Task: estimate the MACE-MPA-0 (machine-learned potential) result for a Sc5PS4(010) slab [Immm, orthorhombic] (film thickness 10.3 Å).
Answer: surface energy per unit area 0.57 J m⁻²

Task: estimate the r2SCAN meta-GGA result for a Nb2AuC(11-20) slab [R3m, rhombohedral] (film thickness 7.8 Å).
Answer: surface energy per unit area 2.32 J m⁻²

Task: estimate the PET-OMAD-S (machine-learned potential) result for a BaPt2As(110) slab [I-42d, tetragonal] (film thickness 5.5 Å).
Answer: surface energy per unit area 0.89 J m⁻²

Q: What does SCAN+rVV10 give for the (001) surface of CuIrS2 [C2/m] (12.2 Å film) (remark: doubtful: it includes the strain energy of another functional's geometry)?
A: The surface energy per unit area is 1.02 J m⁻².

Task: estimate the PET-OMat-S (machine-learned potential) result for a Fe2Ge(10-10) slab [P-62m, hexagonal] (film thickness 11.4 Å).
Answer: surface energy per unit area 1.62 J m⁻²

Q: What does optB88-vdW give for a KScSe2(11-20) slab [R3m, rhombohedral] (film thickness 9.8 Å) (remark: doubtful: it includes the strain energy of another functional's geometry)?
A: The surface energy per unit area is 0.65 J m⁻².

Q: What does HSE06 hybrid DFT give for an AuAg4In(100) slab [C2/m, monoclinic] (film thickness 8.7 Å) (remark: doubtful: it includes the strain energy of another functional's geometry)?
A: The surface energy per unit area is 0.83 J m⁻².

Task: estimate the optB86b-vdW result for a CsPbCl2Br(101) slab [P4/mbm, tetragonal] (film thickness 9.4 Å) (remark: doubtful: it includes the strain energy of another functional's geometry).
Answer: surface energy per unit area 0.28 J m⁻²

Task: estimate the HSEsol result for an ordered Ag3In0.5Al0.5(11-20) slab [R-3, rhombohedral] (film thickness 7.6 Å) (remark: doubtful: it includes the strain energy of another functional's geometry).
Answer: surface energy per unit area 0.97 J m⁻²

Q: What does r2SCAN meta-GGA give for an ordered K0.5Li0.5Br(010) slab [Cmcm, orthorhombic] (film thickness 21.7 Å)?
A: The surface energy per unit area is 0.25 J m⁻².

Task: estimate the PET-MAD-S 1.6 (machine-learned potential) result for a SrCa4Mg(110) slab [P4/mmm, tetragonal] (film thickness 8.5 Å).
Answer: surface energy per unit area 0.51 J m⁻²

Q: What does PET-MAD-S 1.6 (machine-learned potential) give for a RbLiSe(100) slab [P4/nmm, tetragonal] (film thickness 16.0 Å)?
A: The surface energy per unit area is 0.39 J m⁻².

Q: What does MACE-MPA-0+D3(BJ) (machine-learned potential) give for the (010) surface of CdZn2Se3 [Cc] (12.3 Å film)?
A: The surface energy per unit area is 0.51 J m⁻².

Task: estimate the r2SCAN meta-GGA result for the (0001) surface of V2Ru [P-3m1] (13.3 Å film).
Answer: surface energy per unit area 2.93 J m⁻²

Q: What does DFT (PBEsol) give for a EuPdGe3(100) slab [I4mm, tetragonal] (film thickness 8.9 Å)?
A: The surface energy per unit area is 0.89 J m⁻².

Task: estimate the DFT (PBEsol) result for the (110) surface of CaScHf2N4 [Imma] (9.1 Å film).
Answer: surface energy per unit area 1.31 J m⁻²